First-principles data

Within HSE06, the AlCoRh2(110) surface in Fm-3m (6.3 Å film) is found to have a net magnetization of 0.8 Bohr magnetons per atom.

the AsAuC2Mn4(11-20) surface in P-6m2 (7.4 Å film) was studied in r²SCAN+rVV10, where its net magnetization equals 1.5 Bohr magnetons per atom.